L21 AlCu$_{2}$Ti, (001) in-plane biaxial strain of +1.6%, no out-of-plane cell relaxation / GGA-PBEsol / DOS within ~0.2 eV of E$_{F}$: 0.437 states/eV per atom / average v$_{F}$: 4.842 10⁵ m/s / strain-induced change in total energy: 6.332 meV per atom / mean in-plane stress σ$_{∥}$ (positive = tensile): 4.658 GPa
NiIrGe$_{2}$ (Pmc2$_{1}$, #26) / PET-OMat-S (machine-learned potential) (remark: without LO-TO splitting) / highest Γ-point phonon frequency: 259 cm⁻¹